Computed values

| formula | space group | experimental value | functional | result |
|---|---|---|---|---|
| Rb<sub>2</sub>NaYCl<sub>6</sub> | Fm-3m | - | r²SCAN+rVV10 | crystallographic density D<sub>x</sub> 2.81 g/cm³; E<sub>hull</sub> (compound itself excluded from the hull) 15 meV per atom; cohesive energy (E<sub>coh</sub>) 3.98 eV per atom |
| TlMnRhSe<sub>3</sub> | P6<sub>3</sub>mc | - | r2SCAN meta-GGA | crystallographic density D<sub>x</sub> 7.06 g/cm³; E<sub>hull</sub> (compound itself excluded from the hull) 27 meV per atom; cohesive energy (E<sub>coh</sub>) 3.68 eV per atom |
| rock-salt CaO | Fm-3m | density = 3.3 g/cm³ (lime, cubic), cohesive energy = 257 kcal/mol | r2SCAN meta-GGA | crystallographic density D<sub>x</sub> 3.38 g/cm³; cohesive energy (E<sub>coh</sub>) 5.68 eV per atom |
| LiPaO<sub>3</sub> | R-3 | - | r2SCAN meta-GGA | crystallographic density D<sub>x</sub> 6.80 g/cm³; cohesive energy (E<sub>coh</sub>) 6.50 eV per atom |
| CoCrO(PO<sub>4</sub>) | C2/c | - | r²SCAN+U | crystallographic density D<sub>x</sub> 4.26 g/cm³; E<sub>hull</sub> (compound itself excluded from the hull) 11 meV per atom |
| Li<sub>2</sub>MoS<sub>4</sub> | I-42m | - | r²SCAN+rVV10 | crystallographic density D<sub>x</sub> 2.37 g/cm³; E<sub>hull</sub> (compound itself excluded from the hull) 161 meV per atom; cohesive energy (E<sub>coh</sub>) 3.99 eV per atom |
| Au<sub>2</sub>ReCl<sub>6</sub> | C2/m | - | r²SCAN+rVV10 | crystallographic density D<sub>x</sub> 5.98 g/cm³; E<sub>hull</sub> (compound itself excluded from the hull) 47 meV per atom; cohesive energy (E<sub>coh</sub>) 3.21 eV per atom |
| HgGaI<sub>3</sub>Br | P-1 | - | optB86b-vdW | crystallographic density D<sub>x</sub> 5.46 g/cm³ |
| NpAsSe | P2<sub>1</sub>/m | - | r2SCAN meta-GGA | crystallographic density D<sub>x</sub> 9.15 g/cm³; E<sub>hull</sub> (compound itself excluded from the hull) -100 meV per atom; cohesive energy (E<sub>coh</sub>) 4.76 eV per atom; density of states at the Fermi level 0.06 per eV per atom |
| Sr<sub>2</sub>MnFeO<sub>6</sub> | Fm-3m | - | r²SCAN+U | crystallographic density D<sub>x</sub> 5.57 g/cm³; density of states at the Fermi level 0.313 per eV per atom |
| YHg | Pm-3m | - | r2SCAN meta-GGA | crystallographic density D<sub>x</sub> 9.45 g/cm³; E<sub>hull</sub> (compound itself excluded from the hull) -50 meV per atom; cohesive energy (E<sub>coh</sub>) 2.88 eV per atom; density of states at the Fermi level 0.67 per eV per atom |
| Ni9O10 | P2/m | - | r²SCAN+U | crystallographic density D<sub>x</sub> 6.35 g/cm³ |